r2SCAN with a full core hole predicts that an O atom (neighbours Ga at 1.81 Å (which has 4 O), In at 2.12 Å (6 O), In at 2.15 Å (6 O); 1.58 Å from the defect) at an O vacancy (charge +2; the missing O was bonded to 3 In and 1 Ga; nearest metals In at 2.0 Å, Ga at 2.2 Å, In at 2.4 Å, In at 2.8 Å and Zn at 3.5 Å) in low-density amorphous structure of InGaZnO₄ at 4.75 grams per cubic centimetre (1 eV broadening applied, energy calibrant: measured ZnO peak) (remark: not checked against measurements; a learned potential made the glass) has an O K-edge XAS peak cross-section (1st of 3 peaks) of 0.93 Mb, an O K-edge absorption cross section at the 2nd of 3 peaks of 0.68 Mb and an oxygen K-edge X-ray absorption cross section at peak 3 of 3 of 0.51 Mb. LAK + defect scattering theory gives Sn on Si's site near Si on Co's site in cobalt disilicide [Fm3̄m] (remark: not checked against measurements) a residual resistivity per atomic percent in the dilute limit of 8.21 μΩ cm per at.%. HSE06 hybrid DFT predicts that the (Y(Hf) + F(O)) complex in hafnon (hafnium(IV) silicate) (charge -1, spin 1/2, about Cs symmetry, nucleus: O with 1 Si at 1.63 Å and 2 Hf at 2.10 to 2.16 Å, 1.63 Å from the atom with the most spin) (remark: this charge is never the stable one) has a net p-electron spin within the atom's projector augmented-wave sphere of 0.042 electrons. r2SCAN-D4//ωB97X-D3(BJ) predicts that the bimolecular gas-phase exchange WOF₄ + SiH(CH₃)₃ → WH(O)F₃ + SiF(CH₃)₃ (remark: not checked against measurements) has a 298 K reaction enthalpy of -10.4 kJ/mol. optB88-vdW//rev-vdW-DF2 gives RuHCl(CO)₃(a) → RuCl(CO)₃(a) + H(a) on RuAl(110)-Al/Ru (remark: this method puts whole depositions too far uphill) a reaction energy for separately adsorbed reactants and products of -0.53 eV. HSE06 on r2SCAN geometries predicts that an O atom (neighbours Ga at 1.85 Å (which has 4 O), In at 2.09 Å (5 O), In at 2.21 Å (5 O); 2.16 Å from the defect) at an O vacancy (charge +1; the missing O was bonded to 1 In and 2 Ga; nearest metals Ga at 1.8 Å, In at 2.0 Å, Ga at 2.2 Å, Zn at 3.0 Å and In at 3.2 Å) in amorphous oxide with a metal composition of In:Ga:Zn = 2:3:1 (remark: a learned potential made the glass; this form is never the stable one in HSE06) has a s-channel spin population in the atom's projector augmented-wave sphere of 0.007 electrons and an α minus β p-electron population in the atom's PAW sphere of 0.058 electrons. HSE06 on r2SCAN geometries gives an H atom (neighbours Ga at 1.63 Å (which has 3 O), Ga at 2.03 Å (3 O); nearest O at 2.85 and 2.93 Å) at an O vacancy holding one H (charge 0; as H on metal; the missing O was bonded to 3 Ga; nearest metals Ga at 1.9 Å, Ga at 2.0 Å, Ga at 2.4 Å, Zn at 2.9 Å and Zn at 3.4 Å) in gallium zinc oxide (amorphous, 1 Ga per 1 Zn) (remark: a learned potential made the glass; it may ionize in a larger cell; this form is never the stable one in HSE06) a s-channel spin population in the atom's projector augmented-wave sphere of -0.010 electrons. r2SCAN meta-GGA gives barium difluoride [Fm3̄m] (fluorite structure, uniaxial tension along [100], all other stress components relaxed) (remark: past the first instability in r2SCAN) a dilatation at 17.5% applied strain in tension of 6.7 %, a dilatation at 20% applied strain in tension of 8.0 %, a dilatation at 22.5% applied strain in tension of 9.5 %, a dilatation at 25% applied strain in tension of 11.2 %, a dilatation at 27.5% applied strain in tension of 13.0 % and a dilatation at 30% applied strain in tension of 14.9 %.